First-principles data

crystal & symmetry & case & method & result \\
\hline
Pd6SnTe2 & I4mm & (100) surface, 6.0 Å film & r2SCAN & work function Φ 4.7 eV \\
Ca$_{6}$TiO$_{8}$ (calcium titanium oxide) & Fm-3m & N atom occupying an O lattice site (5-fold site), 6.25% N substitution & HSE06 & total spin magnetic moment of the cell 1 μB \\